At the r2SCAN level, a 180° (112̄0) domain wall in the R3c phase of LiNbO₃ (the Y wall) (remark: not checked against measurements) shows a domain wall formation energy per unit area of 173.6 mJ/m², a domain-wall sideways-motion barrier per unit area (entire wall advancing one step) of 42.8 mJ/m² and a polarization jump across the domain wall of 166.5 μC cm⁻².